PBEsol predicts that Ru_5 on NH-terminated TiN(111), NH filling every site of the next N layer (lowest form found, unreacted with the surface) (remark: the same calculation in r2SCAN+rVV10 missed its lab check; a much lower form may have been missed; rests on an intact structure that is metastable against reacting with the surface; an idealized termination) has an E_b/n relative to isolated adatoms (positive = attractive) of 0.36 eV, an adatom detachment energy (one atom, final state an isolated adatom) of 0.63 eV, an energy per atom relative to the bulk metal of 2.96 eV and an average energy per atom needed to remove all atoms of the cluster from the surface to vacuum as free atoms of 4.81 eV.

LAK on r²SCAN geometries predicts that zinc-blende SiC (3C, F-43m) with 3.12% Te substitution on the Si sublattice (1.5×10²¹ dopants/cm³) (periodic array of neutral dopants, at the undoped r2SCAN lattice, site symmetry -43m, no spin-orbit coupling) (remark: not checked against measurements; another form is close in energy, and other methods may prefer it) has an electron Fermi energy (E_F − E_c) with the donors replaced by host atoms and their electrons compensated by jellium of 0.952 eV.

scalar-relativistic r²SCAN gives an isolated pair of neutral Be and Ru atoms (lowest electronic state found) a gap from the lowest to the next electron configuration found with the atoms 1.6 Å apart of 0.40 eV and a gap from the lowest to the next electron configuration found with the atoms 1.8 Å apart of 0.29 eV.

r²SCAN+rVV10 gives Sc-doped wurtzite AlN (25% of cations replaced), dopants in full columns along [0001] (stress-free, Al36Sc12N48 cell) an average effective coordination number of Al of 4.0, an average bond distance of Al to its bonded neighbors of 1.900 angstrom, an average effective coordination number of Sc of 4.0, an average bond distance of Sc to its bonded neighbors of 2.075 angstrom, an average effective coordination number of N of 3.8 and an average bond distance of N to its bonded neighbors of 1.929 angstrom.

r²SCAN+rVV10 gives the reaction BCl2* → BCl* + Cl* (decomposition of an adsorbed fragment; the group's Cl moves to a surface Si atom that is two bonds from its site, and its B atom bonds to a surface Ge atom that is two bonds from its site) at the two atoms of one dimer (Si-BCl2 and Si-Cl) on otherwise bare Si0.5Ge0.5(001)-2×1 surface, biaxially strained by −2.0% to match the in-plane lattice of Si (2.36 nm² cell) (remark: one random arrangement of the alloy) a R(Cl-Si) in the transition-state geometry, new bond of 2.16 angstrom, a R(B-Ge) in the transition-state geometry, new bond of 4.54 angstrom, a transition-state interatomic distance of the B–Cl bond broken in the reaction of 2.80 angstrom and a lower bound on the TS imaginary frequency of 121 cm^-1.

r²SCAN+rVV10 predicts that monoclinic (P21/c) Hf0.5Zr0.5O2 with La on 3.12% of the cation sites, Gd on 3.12% of the cation sites and compensating vacancies on 1.56% of the O sites (stress-free, one quasi-random Hf15Zr15LaGdO63 cell) has a ρ of 7.902 g cm⁻³ and an effective polar vibrational mode frequency of 336 cm^-1.

harmonic free energies on rev-vdW-DF2 gives atomic Cl adlayer on Si/Ti-terminated Ti5Si3(0001) (1.44 nm² cell) (remark: not checked against measurements; rough, and ignores reactions; a lower bound, as no denser layer was counted) a θ_eq(200 °C, 10 Pa Cl2) of 11.1 per nm², a θ_eq(300 °C, 10 Pa Cl2) of 8.3 per nm² and a θ_eq(400 °C, 10 Pa Cl2) of 8.3 per nm².

transition-state theory on r²SCAN+rVV10 predicts that a single tungsten adatom on tungsten (110) with tin on a quarter of the top-layer lattice sites (remark: not checked against measurements; the added element's arrangement is assumed) has a single-path hopping rate in the most favourable direction at 25 °C of 8.8e-28 s⁻¹, a single-path hopping rate in the most favourable direction at 100 °C of 7.3e-20 s⁻¹, a single-path hopping rate in the most favourable direction at 250 °C of 7.8e-11 s⁻¹ and a single-path hopping rate in the most favourable direction at 400 °C of 7.8e-06 s⁻¹.